Simulation summary

## Cs2BaCl4 [Pbam]
HSE results
calculated least direct gap: 6.26 eV
calculated band gap with spin-orbit coupling: 6.22 eV

## Cs<sub>2</sub>PuB<sub>2</sub>O<sub>7</sub> [#15]
r²SCAN+U results
calculated least direct gap: 1.85 eV
calculated band gap with spin-orbit coupling: 1.75 eV

## TaAsO4 [Pnna]
HSE results
calculated least direct gap: 4.37 eV
calculated band gap with spin-orbit coupling: 4.26 eV
calculated least direct gap with spin-orbit coupling: 4.36 eV

## Sr<sub>2</sub>La<sub>2</sub>Mn<sub>4</sub>O<sub>11</sub> [#139]
HSE results
calculated least direct gap: 1.67 eV

## NaCe<sub>2</sub>N<sub>3</sub> [#71]
r²SCAN results
calculated least direct gap: 1.46 eV

## HfHSBr [#160]
HSE results
calculated least direct gap: 3.32 eV
calculated band gap with spin-orbit coupling: 2.98 eV
calculated least direct gap with spin-orbit coupling: 3.21 eV

## ytterbium chromite [#62]
HSE results
calculated least direct gap: 3.58 eV

## NaLiMgGe [#216]
HSE results
calculated least direct gap: 1.01 eV
calculated band gap with spin-orbit coupling: 0.22 eV

## Sr<sub>4</sub>Zr<sub>3</sub>O<sub>10</sub> [#61]
r²SCAN results
calculated least direct gap: 4.32 eV

## Fr4TeSe [P4/mmm]
HSE results
calculated least direct gap: 2.09 eV
calculated band gap with spin-orbit coupling: 2.01 eV
calculated least direct gap with spin-orbit coupling: 2.01 eV

## KSrRhCl<sub>6</sub> [#163]
HSE results
calculated least direct gap: 3.67 eV
calculated band gap with spin-orbit coupling: 3.63 eV

## NaLiMn<sub>2</sub>Br<sub>6</sub> [#146]
HSE results
calculated least direct gap: 4.90 eV

## sodium cyanate [#160]
HSE results
calculated least direct gap: 6.15 eV
calculated band gap with spin-orbit coupling: 5.95 eV

## SrCaSn<sub>2</sub>Br<sub>8</sub> [#10]
HSE results
calculated least direct gap: 3.25 eV
calculated band gap with spin-orbit coupling: 3.17 eV
calculated least direct gap with spin-orbit coupling: 3.17 eV

## CsTlAg<sub>2</sub>F<sub>6</sub> [#146]
HSE results
calculated least direct gap: 2.50 eV
calculated band gap with spin-orbit coupling: 2.45 eV
calculated least direct gap with spin-orbit coupling: 2.46 eV

## β-sodium aluminum hexahydride [#225]
HSE results
calculated least direct gap: 3.83 eV
calculated band gap with spin-orbit coupling: 3.55 eV